Calculated properties

- ZrSe2(1L)/Ga2Se3(1L) stack (polar Ga2Se3, α-In2Se3 prototype), 1×1 on 1×1 supercell, polar layer strained to match, polarization pointing away from ZrSe2, which sits on the sixfold-coordinated side: optB86b-vdW (remark: not checked against measurements) interlayer binding energy per unit area 22.53 meV/Å², interlayer spacing d (between the facing atomic planes) 3.000 Å
- gas-phase reaction HfCl4 + C6H5OH → Hf(OC6H5)Cl3 + HCl, second reactant: a molecular model of a phenolic hydroxyl; surface modeled: an oxidised carbon mask, or a resist: ωB97X-D3(BJ) reaction entropy ΔSr (298 K, 1 bar) 3.5 J/(mol K), ΔZPE_rxn -12.6 kJ mol⁻¹
- fluorinated bixbyite In2O3(111), with 3.4 F per nm², reaction In* + 3 F* + 2 C2H6(g) → In vacancy + InF(C2H5)2(g) + 2 HF(g) at a top In atom (originally bonded to 3 O and 3 F), 1.78 nm² cell: ωB97M-V//r2SCAN+rVV10 (remark: r2SCAN+rVV10 missed its lab check on which materials etch) overall reaction energy per atom removed 8.02 eV
- F-terminated m-ZrO2(-111) (18.0 F nm⁻²), reaction Zr(acac)3* + F* + Hacac(g) → Zr(acac)4* + HF(g) at a top Zr atom (originally bonded to already come out onto the surface, 6.4 Å from its site, and has 6 F), after surface restructuring, in a cell of 1.33 nm²: ωB97M-V//r2SCAN+rVV10 (remark: not checked against measurements; a state may be metastable; crowded by its periodic images; includes a rearrangement of the surface; the surface has many rebuilt forms, and lower ones may exist; the surface is metastable, as it has a lower form) ΔE_uptake of the ligand 0.61 eV
- a-InGaZnO (In:Ga:Zn = 2:1:1), 18 Zn atoms, defect-free, melt-quenched sample 5: DFT (r2SCAN) (remark: not checked against measurements; a learned potential made the glass) std dev of initial-state ΔBE(Zn 1s) over atomic sites 0.26 eV, lowest initial-state Zn 1s BE shift relative to the site average -0.61 eV, maximum ΔEB(Zn 1s) (initial-state, relative to the atoms' mean) 0.53 eV
- bare TiN(100) surface, surface Ti atom (bonded to 5 N, and to O of the adsorbate; 0.1 Å below the adsorbate-free surface's top heavy atom; one of 2 alike) beside intact adsorbed hexafluoroacetylacetone (enol), adsorption density 0.86 nm⁻²: r2SCAN ΔSCF on r2SCAN+rVV10 geometries (remark: its lab check passed, but had no case like this; at best metastable, as a reacted form is lower) XPS chemical shift of Ti 2p3/2 from the substrate component 0.27 eV, initial-state contribution to the substrate-referenced titanium 2p3/2 binding-energy shift 0.35 eV, final-state component of the Ti 2p3/2 CLS (referenced to the substrate line) -0.08 eV
- H/Ru(0001) (1 ML, fcc hollow), N atom (bonded to H, C and N) of intact adsorbed 1,2,4-triazole, adsorption density 0.99 nm⁻²: r2SCAN ΔSCF on r2SCAN+rVV10 geometries (remark: its lab check passed, but had no case like this) N 1s core-level binding energy relative to EF (calibrated against one experimental peak) 401.32 eV
- gaseous Al(SH), name: (sulfanyl)aluminium: CCSD(T)//ωB97X-D3(BJ) (remark: not checked against measurements) vertical ionization energy 8.63 eV, adiabatic ionization potential 8.60 eV, vertical EA 0.23 eV
- clean molybdenum (110) surface, reaction [C4H10O3P]* + Mo(CO)6 → [C4H10O3P]Mo(CO)5* + CO at a full inhibitor layer of butylphosphonic acid (bound by BuPO3H2 → PC4H10O3* + ½ H2; 5.9 per nm²), surface cell area 1.54 nm²: rev-vdW-DF2//r2SCAN+rVV10 (remark: not checked against measurements; from a constrained structure, not a true saddle) transition-state energy relative to the separated reactants 6.04 eV
- methylated amorphous SiO2 with 2.8 × 10¹⁴ Si-CH3/cm² and 1.4 × 10¹⁴ OH/cm² (SiOCH model), reaction O-H* + MoCp2H2 → O-MoH2(C5H5)* + CpH (MoCp2H2 = bis(cyclopentadienyl)dihydridomolybdenum), cell footprint 1.45 nm², gas pressure set to 10 Pa: transition-state theory on r2SCAN+rVV10 (remark: this method missed its lab check on sticking probabilities; one patch of a glass that a learned potential made; the slab may have a lower form) log10 of the net rate per site in s⁻¹ at 150 °C, ignoring competing reactions -13.4, log10 of the net rate per site in s⁻¹ at 250 °C, ignoring competing reactions -11.2, log10 of the net rate per site in s⁻¹ at 350 °C, ignoring competing reactions -9.6, log10 of the net rate per site in s⁻¹ at 450 °C, ignoring competing reactions -8.5
- a-InGaZnO (In:Ga:Zn = 1:1:4), O atom (bonded to 1 In and 3 Zn; 2.28 Å from the defect) at interstitial H (charge +1; as a hydroxyl; nearest metals In at 2.5 Å, Zn at 2.5 Å, Zn at 2.5 Å, Zn at 2.7 Å and In at 2.8 Å): LAK on r2SCAN geometries (remark: such values missed their lab check; a learned potential made the glass; includes a lasting rearrangement of the glass) ¹⁷O quadrupole coupling constant (C_Q) 3.14 MHz
- Si27C18O45H54 model of organosilicate glass (SiCOH) with a methyl-to-silicon ratio of 2:3, reaction Si-CH3 + H2S → Si-SH + CH4 of one molecule with one Si-CH3 bond, minimum from a search over such bonds: rev-vdW-DF2 on r2SCAN+rVV10 geometries (remark: barely checked against measurements; the glass is a bond-switching model; probably about 0.2 eV too low, to judge by coupled cluster on molecules) ETS (vs. free gas + empty glass) 1.97 eV
- reaction Ir(EtCp)* → Ir* + (EtCp)* on Ir(211): r2SCAN+rVV10//rev-vdW-DF2 (remark: this method puts whole depositions too far uphill) reaction energy for separately adsorbed reactants and products 0.07 eV
- N_O in low-density a-InGaZnO4 (5.53 g/cm³), O site, original bond lengths 1.98 Å (Zn) and 2.15, 2.40, 2.40 Å (In): hybrid DFT (HSE06) (remark: a learned potential made the glass; not checked against measurements, and a related check on crystals missed; one site in one model) V_O filling energy per ½N2 (charge 0 vacant, -1 occupied, εF at the CBM, negative if energy is released) 1.45 eV, V_O filling energy per ½N2 (charge +2 vacant, -1 occupied, εF at the CBM, negative if energy is released) 1.56 eV
- wurtzite-type ZnO, (0001) film, biaxial in-plane strain of +1%: DFT-LDA (remark: the same calculation in r2SCAN+rVV10 missed its lab check) ε∞ perpendicular to c 5.08, ion-clamped dielectric constant parallel to c 5.08
- vacuum-separated ZrO2 (010) slab containing 8 cation planes and constructed from the non-centrosymmetric orthorhombic structure (space group Pca2_1), P ∥ c, 2 H2O(ads) per face, 27 Å² cell: r2SCAN+rVV10 (remark: not checked against measurements; sensitive to the arrangement of H; the k-mesh can miss a band edge) EA (bulk band edge, mean of both faces) 2.80 eV
- polar orthorhombic ZrO2 (space group 29) with cation-site Tm at 18.8% and compensating O vacancies on 4.69% of the O sublattice, cell and ions relaxed to zero stress, single Zr26Tm6O61 SQS cell, single-domain state, 1 along the long axis, 3 along P measured from the fluorite phase: DFT (PBEsol) (remark: not checked against measurements; the polar phase is strongly distorted) C44 60 GPa, C55 59 GPa, C66 69 GPa
- m-HfO2(-111)-supported Bi_4 cluster (bare support), most stable cluster geometry obtained, surface reaction not included: DFT (PBEsol) (remark: the same calculation in r2SCAN+rVV10 missed its lab check) cluster binding energy per atom vs. separated adatoms on the surface (positive = bound) 1.55 eV, E_(N−1) + E1 − EN (adsorbed clusters and isolated adatom) 2.31 eV, binding energy per atom relative to free atoms (positive = bound) 2.59 eV, energy to split into supported clusters of 2 and 2 atoms 2.13 eV
- gaseous SiHFI, name: fluoroiodosilyl radical: ωB97X-D3(BJ) vibrational zero-point energy 0.314 eV
- (CH3)3SiCl* on an otherwise adsorbate-free Rh(111) facet, 1.01 intact molecules per nm²: vdW-DF2 (remark: the same calculation in r2SCAN+rVV10 missed its lab check; at best metastable, as a reacted form is lower in r2SCAN+rVV10) ΔE_ads (negative means binding) -0.51 eV
- a-InGaZnO (In:Ga:Zn = 3:1:2), In atom (neighbours O at 2.12, 2.16, 2.19, 2.19, 2.32 and 2.37 Å; nearest metal Zn at 2.97 Å; 5.64 Å from the defect) at an O vacancy (charge +1; the missing O was bonded to 1 In, 1 Ga and 2 Zn; nearest metals Ga at 1.9 Å, Zn at 2.0 Å, Zn at 2.4 Å, In at 2.6 Å and In at 3.4 Å): DFT (r2SCAN) (remark: a learned potential made the glass; this form is never the stable one in HSE06) s-orbital spin population in the atom's PAW sphere 0.002 electrons, np↑ − np↓ within the atomic PAW sphere 0.001 electrons, d-orbital spin population in the atom's PAW sphere 0.001 electrons
- beta-Si3N4 (space group P63/m), Sc on Si's site, charge -1, no free-carrier scattering, averaged over directions: HSE06 (partly with r2SCAN force constants) + T-matrix and Boltzmann transport (remark: the same calculation in r2SCAN missed its lab check on dopants that give free carriers; the defect's scattering is probably a little low; this method makes the pure crystal's conductivity far too high; a defect's relative effect may be much too large) defect concentration giving ΔκL/κL,0 = −10% at 300 K 3.6e+18 cm^-3, defect concentration giving ΔκL/κL,0 = −50% at 300 K 5.4e+19 cm^-3
- TiI2(ads) → TiI(ads) + I(ads) on Si-terminated C54-phase TiSi2(111): optB88-vdW//rev-vdW-DF2 (remark: the same calculation in rev-vdW-DF2 missed its lab check) activation energy from the adsorbed reactant 0.24 eV
- diamond cubic elemental silicon (space group Fd-3m), complex formed by a substitutional Zn dopant and an interstitial Fe atom (Zn_Si–Fe_i), charge state 0, S = 2, approximately Cs symmetry: hybrid DFT (HSE06) integrated spin density summed over all Fe sites 3.16 electrons, integrated spin density summed over all Si sites 0.77 electrons, integrated spin density summed over all Zn sites 0.08 electrons
- amorphous Ta2O5 surface with an OH density of 4.7 nm⁻², MoO2Cl2 adsorbed on a full inhibitor layer of acetic acid (bound by AcOH + OH* → C2H3O2* + H2O; 3.9 per nm²), less one molecule per cell,, surface cell area 1.27 nm²: transition-state theory on HSE06-D3(BJ)//r2SCAN+rVV10 (remark: not checked against measurements; one patch of a glass that a learned potential made; the slab has a lower form; with estimated vibrations) molecular desorption activation energy from the local Arrhenius slope at 400 °C 1.90 eV, log10 k_des (k_des in s⁻¹) for desorption of the intact molecule at 250 °C 0.6, log10 k_des (k_des in s⁻¹) for desorption of the intact molecule at 400 °C 4.6, log10 k_des (k_des in s⁻¹) for desorption of the intact molecule at 550 °C 7.2
- gaseous WBr5⁻, triplet, anion of: tungsten pentabromide: r2SCAN-D4//ωB97X-D3(BJ) (remark: the singlet is spin-contaminated, so the true gap is probably about twice this) singlet–triplet splitting ΔEST (singlet minus triplet, no ZPE) 0.33 eV
- gas-phase dissociative electron attachment e⁻ + InMe2(dmp) → InMe(dmp)⁻ + CH3, dmp: 3-dimethylaminopropyl: r2SCAN-D4//ωB97X-D3(BJ) (remark: not checked against measurements) reaction threshold energy from thermochemistry at 0 K 1.71 eV
- gas-phase formation of the bare Ba⁺ ion via e⁻ + Ba(OH) → Ba⁺ + OH + 2e⁻: CCSD(T)//ωB97X-D3(BJ) (remark: not checked against measurements) reaction threshold energy from thermochemistry at 0 K 9.63 eV
- (100)-oriented orthorhombic Hf0.5Zr0.5O2 on amorphous SiO2, O atom (bonded to 2 Zr at 2.10 to 2.20 Å and 2 Hf at 2.28 to 2.42 Å; 2.1 Å from the defect's centre; 2.5 Å into the orthorhombic Hf0.5Zr0.5O2 from the interface) at an O vacancy (charge +2; 3.0 Å into the orthorhombic Hf0.5Zr0.5O2 from the interface) in a stack: HSE06 ΔSCF (remark: atoms' shifts narrowly missed their lab check; one small model of the interface; the alloy is an ordered stand-in) O 1s chemical shift relative to the same atom in the absence of the defect 0.42 eV
- the gas-phase reaction AlH2(SH) → AlH2 + SH: PBE0-D3(BJ) (remark: not checked against measurements) bond dissociation enthalpy, ΔH_298 395.1 kJ mol⁻¹, ΔrS(298 K, 1 bar) 141 J/(mol K)
- elementary step PO* → O* + P* on the Si-terminated (011) facet of IrSi (indexed in the cell with b < a < c): harmonic transition-state theory on r2SCAN+rVV10//rev-vdW-DF2 (remark: the same calculation in rev-vdW-DF2 missed its lab check on barriers) lg(k_fwd/s⁻¹) at 200 °C -2.3, lg(k_fwd/s⁻¹) at 300 °C 0.4, lg(k_fwd/s⁻¹) at 400 °C 2.4, base-10 logarithm of the per-site reverse rate constant in s⁻¹ at 300 °C and unit coverages 9.6
- disilicon dinitride oxide (space group Cmc21), substitutional Ni impurity at the Si site (Ni_Si), most stable geometry for each charge state: hybrid DFT (HSE06) (remark: the supercell may bias an open shell's anisotropy; not checked against measurements) change in defect formation energy at -1.5% volumetric strain under hydrostatic deformation, charge state -1, Fermi level at the VBM 119 meV, change in defect formation energy at +1.5% volumetric strain under hydrostatic deformation, charge state -1, Fermi level at the VBM -123 meV, change in defect formation energy at -2% biaxial strain in the (001) plane for charge state -1, with the Fermi level at the VBM 279 meV, change in defect formation energy at +2% biaxial strain in the (001) plane for charge state -1, with the Fermi level at the VBM -333 meV, ΔE^f (q = -1, EF = Ev, σ ∥ [100], ε = -1%) 81 meV, ΔE^f (q = -1, EF = Ev, σ ∥ [100], ε = +1%) -90 meV